Hf2FeCoIr2Al2 (space group P-4m2) was studied in r²SCAN, where its DOS at E_F equals 0.13 per eV per atom.
LaRhC2 (space group Cc) was studied in r²SCAN, where its DOS at E_F equals 0.071 per eV per atom.
Co4MgSc (space group F-43m) was studied in r²SCAN, where its DOS at E_F equals 1.03 per eV per atom.
Within r²SCAN, In6Ag3Sr (space group P2_1/m) is found to have a DOS at E_F of 0.32 per eV per atom.